First-principles data

Task: estimate the r2SCAN shifted to the HSE06 gap result for monoclinic SnHgGeO$_5$ [C2/c, no. 15].
Answer: photon energy hν at the 1 per micron onset of direct absorption 3.16 eV, theoretical absorption onset energy minus bandgap 0.42 eV, photon energy hν at the 10 per micron onset of direct absorption 4.30 eV, α$_{dir}$(589 nm) 0.00 per μm and ideal solar conversion efficiency of a 0.5 micron thick PV cell without phonon-assisted absorption 3.2 %

Q: What does r2SCAN shifted to the HSE06 gap give for monoclinic CsSb$_2$F$_{11}$ [P2$_1$/c, no. 14]?
A: The photon energy hν at the 1 per micron onset of direct absorption is 7.54 eV, the theoretical absorption onset energy minus bandgap is 0.34 eV, the photon energy hν at the 10 per micron onset of direct absorption is 7.84 eV, the α$_{dir}$(589 nm) is 0.00 per μm and the ideal solar conversion efficiency of a 0.5 micron thick PV cell without phonon-assisted absorption is 0.0 %.